With PBEsol, we obtain for a neutral calcium vacancy defect in Ca2Ag4Al5 in Fmmm, no. 69 (pure-element reservoirs, 33-atom supercell) a defect formation energy of 2.9 eV. With LDA, we obtain for a neutral lanthanum self-interstitial in La5Ag2In in I4/mcm, no. 140 (pure-element reservoirs, 32-atom supercell) (remark: doubtful: it includes the strain energy of another functional's geometry) a defect formation energy of 0.5 eV.